{"compound": "As dangling bond (backed by one As, one Ga and one In) with O in place of the As near the interface of Al2O3 on As-terminated In0.5Ga0.5As(001)", "system": "top interface Al2O3/In0.5Ga0.5As(001) with As termination, no. 1, 0.9 Å on the In0.5Ga0.5As side", "method": "r2SCAN", "remark": "one site in one model; one charge is only metastable; the defect moves or rebonds away from this site; its depth differs with its charge; the same calculation in HSE06 missed its lab check", "(+2/+1) charge transition level above the VBM of In0.5Ga0.5As [eV]": -1.42}